Calculations on ordered Zn0.5Cd0.5GePAs [C2] with DFT (PBEsol) yield a density of 4.985 g/cm³, a mean distance to the nearest neighbour of 2.397 Å, a lattice constant a of 8.005 Å, a lattice constant b of 11.07 Å, a lattice constant c of 5.641 Å and a β of the conventional cell of 134.6 °.

With hybrid DFT (HSE06), we obtain for the (11-20) surface of Ge2HfTiO6 [R3m] (8.4 Å film) a calculated band gap of 2.32 eV.

Calculations on a (111) surface slab of Sn3Y (about 11 Å thick, with Pb for the outermost Sn) with rev-vdW-DF2 (remark: doubtful) yield a density of states within about 0.2 eV of the Fermi level of 0.610 states/eV per atom.

With DFT (r2SCAN), we obtain for the Cr2CoSe4 (110) surface [C2/m] (3.4 Å film) a surface energy of 0.59 J/m².

With DFT (PBEsol), we obtain for YHfNi [P4/nmm] a volume of 20.9 Å³ per atom.

With hybrid DFT (HSE06), we obtain for the Zn2RhIr2Y3Mg (010) surface [Amm2] (18.5 Å film) a calculated band gap of 0.00 eV.

With MACE-MPA-0 (machine-learned potential), we obtain for PtCoWTi [Pmmm] a volume of 14.3 Å³ per atom.

With DFT (r2SCAN), we obtain for the LiC2HO2 (010) surface [P-1] (4.7 Å film) an electron affinity of 3.25 eV.